Calculated properties

compound & space group & case & theory & remark & result \\
\hline
WInO4 & Cmmm & neutral In-on-W antisite, 24-atom cell, from the pure elements & r2SCAN meta-GGA & - & E_f 0.36 eV \\
OsIn3 & No. 136 & - & TM & doubtful: it includes the strain energy of another functional's geometry & ΔHf 0.04 eV/atom \\
NbSeBr3 & No. 13 & neutral niobium self-interstitial, vs. pure elements, 40 atoms/cell & r²SCAN+D3(BJ)-ATM & - & E_f 0.39 eV \\
Hf2AgCu & No. 99 & (1 1 0) facet, 7.0 Å thick film & r2SCAN meta-GGA & - & surface energy per unit area 1.87 J/m2 \\